We ran DFT-HSE06 on phosphorus substituting for tin in half-Heusler TaCoSn (1 of 8 replaced) (remark: doubtful: it includes the strain energy of another functional's geometry) and found that its substitution energy is -0.23 eV.
We ran DFT (LDA) on sulfur substituting for oxygen (site 2 of 2) in B2 K3 O6 Y1 [Pnnm] (1 of 24 replaced) (remark: doubtful: it includes the strain energy of another functional's geometry) and found that its substitution energy is 3.67 eV.